{"formula": "GaMe3 adsorbed on bare amorphous HfO2", "case": "undissociated, 0.84 molecules/nm²", "xc": "RPBE-D3//r2SCAN+rVV10", "remark": "not checked against measurements; one small patch, and a learned potential made the glass", "E_slab+ads − E_slab − E_ads,free [eV]": -1.30}
{"formula": "EtOH adsorbed on bare β-Si3N4(10-10)", "case": "coverage 0.76 per nm², intact", "xc": "rev-vdW-DF2//r2SCAN+rVV10", "remark": "not checked against measurements; a bond of the surface opens", "E_slab+ads − E_slab − E_ads,free [eV]": -1.91}
{"formula": "reaction Ru(CH2CHCHCH2)(PhEt)* → Ru(cyclo[C(CH2CH2)CHCHCHCHCH])(CH2CHCHCH2)* + H* on Ru(10-15) precovered with 5.9 NH per nm²", "case": "1.69 nm² cell, PhEt: ethylbenzene", "xc": "RPBE//rev-vdW-DF2", "remark": "the barrier may be far too high, as the path may not begin at the reactant's lowest pose; the layer rearranges into a higher form than its reference, and a lower one may exist; the search may have missed a lower arrangement of the layer; it binds differently on the clean surface", "transition-state destabilisation relative to the clean surface, both energies referenced to the gas (positive = less stable) [eV]": 2.42}
{"formula": "amorphous Ta₂O₅ with 4.7 OH/nm²", "case": "reaction O-Ti(OiPr)3* + H2O → O-Ti(OH)(OiPr)2* + iPrOH (co-reactant's ligand exchange; following O-H* + Ti(OiPr)4 → O-Ti(OiPr)3* + iPrOH; the grafted Ti is bonded to two O and one OH of the surface), 1.27 nm² surface cell", "xc": "HSE06-D3(BJ)//r2SCAN+rVV10", "remark": "r2SCAN+rVV10 missed its lab check on barriers; one patch of a glass that a learned potential made; the barrier may be largely the molecule's release from another site; the path ends above the lowest product, and the step's own rise may be far lower", "overall activation energy, largest rise from any state to a later one, with desorption included [eV]": 1.70}
{"formula": "HfSiO₄", "sg": "I4₁/amd, tetragonal", "case": "vanadium incorporated on the Hf sublattice, charge -2, spin 3/2, about C2v symmetry, nucleus: Si with 4 O at 1.60 to 1.64 Å, 3.73 Å from the atom with the most spin, mean of 2 alike", "xc": "HSE06 hybrid DFT", "remark": "the isotropic part lacks core polarization", "weakest principal silicon-29 hyperfine coupling [MHz]": -4.68, "²⁹Si A-tensor principal component of second-largest magnitude [MHz]": -4.88, "²⁹Si principal hyperfine coupling constant of largest magnitude [MHz]": -6.20}
{"formula": "bare α-quartz SiO2(0001), closed by siloxane bridges", "case": "etch step (*O)3SiF + HF(g) → (*O)2SiF2 + *OH (HF breaking the Si-O back bond; once the site has reacted with 1 HF), 1.44 nm² cell", "xc": "r2SCAN+rVV10", "remark": "one edge is a state of the slab's back", "slab HOMO energy vs. vacuum before the reaction step [eV]": -8.63, "slab LUMO energy vs. vacuum before the reaction step [eV]": -2.39}
{"formula": "reaction Ti(CH3CH(CH3)O)4* → Ti(CH3CH(CH3)O)3* + CH3CH(CH3)O* on Si-terminated C54-TiSi2(111) precovered with 2.8 CH3CH(CH3)O per nm²", "case": "surface cell area 1.82 nm²", "xc": "r2SCAN+rVV10//rev-vdW-DF2", "remark": "the same calculation in rev-vdW-DF2 missed its lab check on clean surfaces' barriers; the surface itself rearranges; the search may have missed a lower arrangement of the layer", "activation energy from the adsorbed reactant [eV]": 1.26, "transition-state energy relative to the gas-phase reactant [eV]": 0.22}
{"formula": "wurtzite ZnO with Ca on 25% of the cation sites", "case": "(0001) film at +3% biaxial strain, one quasi-random Zn36Ca12O48 cell", "xc": "r2SCAN+rVV10", "remark": "not checked against measurements", "static dielectric constant perpendicular to c at fixed strain": 9.01, "clamped static relative permittivity along the c axis": 11.44}